Calculated properties

Within r2SCAN, B2 AuMg (+2.25% biaxial strain in (001), no Poisson relaxation) is found to have a density of states within about 0.2 eV of the Fermi level of 0.276 states/eV per atom, a mean Fermi velocity of 13.93 10⁵ m/s, an energy relative to the unstrained cell of 9.506 meV/atom and a mean in-plane stress, positive in tension of 3.746 GPa.
In1 Pd1 Ti6 [Pm$\bar{3}$, No. 200] was studied in vdW-DF (remark: doubtful: the average over energy may be far from the value at the Fermi level itself, and can even change the other way), where its density of states within about 0.2 eV of the Fermi level equals 1.328 states/eV per atom.
Ag1 Cs1 F5 [C2/m, No. 12] was studied in r2SCAN+D3(BJ), where its density of states within about 0.2 eV of the Fermi level equals 0.074 states/eV per atom.
Within LDA (VWN), Au2 In1 Ta2 [I4/mmm, No. 139] is found to have a density of states within about 0.2 eV of the Fermi level of 0.866 states/eV per atom.
Within r2SCAN, TiTaNi2Al4 [Pmm2] (-3% uniaxial strain along [001]) is found to have a density of states within about 0.2 eV of the Fermi level of 0.772 states/eV per atom, an energy relative to the unstrained cell of 8.205 meV/atom and a uniaxial stress, positive in tension of -5.475 GPa.
Within mBEEF, ZrTe [P-6m2] (+2.4% biaxial strain in the (10-10) plane) is found to have a density of states within about 0.2 eV of the Fermi level of 0.124 states/eV per atom, an energy relative to the unstrained cell of 13.80 meV/atom and a mean in-plane stress, positive in tension of 4.016 GPa.
Within HSE06, Al5 As2 N2 P1 [R3m, No. 160] is found to have a density of states within about 0.2 eV of the Fermi level of 0.025 states/eV per atom.
Mg1 Sr5 [P$\bar{6}$m2, No. 187] was studied in PBEsol, where its density of states within about 0.2 eV of the Fermi level equals 1.244 states/eV per atom, its Drude plasma energy (mean over directions) equals 1.992 eV, its Drude plasma energy (in the basal plane) equals 1.903 eV, its Drude plasma energy (along c) equals 2.161 eV, its resistivity times mean free path, ρλ (mean over directions) equals 35.27 10⁻¹⁶ Ω m² and its resistivity times mean free path, ρλ (in the basal plane) equals 39.74 10⁻¹⁶ Ω m².